- χ-Co<sub>3</sub>W, Sn<sub>Co</sub> center, 1-in-18 replacement: optPBE-vdW DOS within ~0.4 eV of E<sub>F</sub> 0.945 states/eV per atom, total magnetic moment per cell 0.035 Bohr magnetons, largest single-site spin moment (m<sub>max</sub>) 0.007 Bohr magnetons
- ordered Zr<sub>0.5</sub>Ti<sub>0.5</sub>Se<sub>2</sub> [P2/m, monoclinic], S<sub>Se</sub> center (next to 2 Ti and 1 Zr), 1-in-16 replacement: r2SCAN+D3(BJ) DOS within ~0.4 eV of E<sub>F</sub> 0.169 states/eV per atom
- C<sub>2</sub>N<sub>3</sub>Nb<sub>2</sub>Ta<sub>3</sub> [P3m1, trigonal], Ru<sub>Ta</sub> center (site 1 of 3), 1-in-12 replacement: PBEsol DOS within ~0.4 eV of E<sub>F</sub> 0.338 states/eV per atom
- Ge<sub>6</sub>HfTi<sub>8</sub>V [I-42m, tetragonal]: vdW-DF-cx DOS within ~0.4 eV of E<sub>F</sub> 0.889 states/eV per atom
- S<sub>9</sub>TaTeW<sub>4</sub> [R3m, rhombohedral], neutral Te<sub>W</sub> center (site 1 of 4), 45 atoms/cell: r²SCAN DOS within ~0.4 eV of E<sub>F</sub> 0.199 states/eV per atom
- La3Ga3Ge [Imm2], neutral Ga-on-Ge antisite, 35-atom cell: HSE06 DOS within ~0.4 eV of E<sub>F</sub> 0.563 states/eV per atom
- AgHfTa [P4/nmm, tetragonal]: r²SCAN DOS within ~0.4 eV of E<sub>F</sub> 0.779 states/eV per atom
- Ge<sub>4</sub>Ni<sub>4</sub>Sc<sub>3</sub> [Immm, orthorhombic], neutral Ni<sub>Ge</sub> center (9-fold site), 33 atoms/cell: r2SCAN+rVV10 (remark: doubtful: the average over energy may be far from the value at the Fermi level itself, and can even change the other way) DOS within ~0.4 eV of E<sub>F</sub> 0.548 states/eV per atom
- In<sub>4</sub>PdZn [P4/mmm, tetragonal], Al<sub>In</sub> center, 1-in-16 replacement: PBEsol DOS within ~0.4 eV of E<sub>F</sub> 0.326 states/eV per atom
- Y2Co4GaGe3 [C222], Sn substituting for Ge (4-fold site), 1 in 9: r2SCAN+SOC DOS within ~0.4 eV of E<sub>F</sub> 0.739 states/eV per atom
- FeNi<sub>3</sub>Pd<sub>3</sub>Pt [P-4m2, tetragonal], Ga<sub>Ni</sub> center (next to 4 Ni, 4 Pd and 4 Pt), 1-in-12 replacement: PBEsol DOS within ~0.4 eV of E<sub>F</sub> 1.163 states/eV per atom, spin polarization near the Fermi level -43.59 %, total magnetic moment per cell 23.43 Bohr magnetons, largest single-site spin moment (m<sub>max</sub>) 3.142 Bohr magnetons
- CuFeHf<sub>2</sub> [Fm-3m, cubic], neutral Cu<sub>Hf</sub> center, 32 atoms/cell: TASK DOS within ~0.4 eV of E<sub>F</sub> 0.746 states/eV per atom, spin polarization near the Fermi level -30.54 %, total magnetic moment per cell 4.482 Bohr magnetons, largest single-site spin moment (m<sub>max</sub>) 2.284 Bohr magnetons
- MoTa<sub>6</sub>W<sub>5</sub> [Immm, orthorhombic]: HISS DOS within ~0.4 eV of E<sub>F</sub> 0.646 states/eV per atom
- Yb3Pt4 [R-3]: MN12-SX DOS within ~0.4 eV of E<sub>F</sub> 0.319 states/eV per atom
- AuInLu [P31m, trigonal], Cd<sub>Au</sub> center (next to 3 In and 6 Lu), 1-in-9 replacement: r²SCAN DOS within ~0.4 eV of E<sub>F</sub> 0.272 states/eV per atom
- Ge<sub>3</sub>Sc<sub>4</sub>SiTi<sub>4</sub> [I4mm, tetragonal]: r²SCAN DOS within ~0.4 eV of E<sub>F</sub> 0.782 states/eV per atom, energy of mixing ΔE<sub>mix</sub> (reference states: ScTiSi and ScTiGe, both in space group P4/nmm) -0.121 meV/atom
- Ba<sub>2</sub>O<sub>6</sub>RuSr [R-3, rhombohedral]: PBEsol (remark: not the ground state) DOS within ~0.4 eV of E<sub>F</sub> 0.407 states/eV per atom, spin polarization near the Fermi level 67.51 %, largest single-site spin moment (m<sub>max</sub>) 1.057 Bohr magnetons
- Al<sub>9</sub>TaTi<sub>2</sub> [C2/m, monoclinic]: r²SCAN DOS within ~0.4 eV of E<sub>F</sub> 0.327 states/eV per atom
- 6R-TaS2 [R3m], Te substituting for S (site 1 of 4), 1 in 16: r2SCAN+rVV10 (remark: doubtful: the cells may differ in a second way, such as a distortion that only some of them made, so their differences needn't come from the stated change) DOS within ~0.4 eV of E<sub>F</sub> 0.482 states/eV per atom
- CuNiSi<sub>2</sub>Y [I-4m2, tetragonal]: PBEsol DOS within ~0.4 eV of E<sub>F</sub> 0.417 states/eV per atom
- BiPd<sub>6</sub>Zr [P4/mmm, tetragonal], Pb<sub>Bi</sub> center, 1-in-4 replacement: r²SCAN DOS within ~0.4 eV of E<sub>F</sub> 0.364 states/eV per atom
- AgGa<sub>2</sub>Sc<sub>4</sub>Zn [R-3m, rhombohedral], neutral v<sub>Sc</sub> center (8-fold site), 32 atoms/cell: LDA DOS within ~0.4 eV of E<sub>F</sub> 0.763 states/eV per atom
- N<sub>3</sub>Ti<sub>2</sub>Zr [P-3m1, trigonal], P<sub>N</sub> center (site 2 of 4), 1-in-24 replacement: HSE06 DOS within ~0.4 eV of E<sub>F</sub> 0.296 states/eV per atom
- copper(III) fluoride [Im-3, cubic]: LDA DOS within ~0.4 eV of E<sub>F</sub> 0.489 states/eV per atom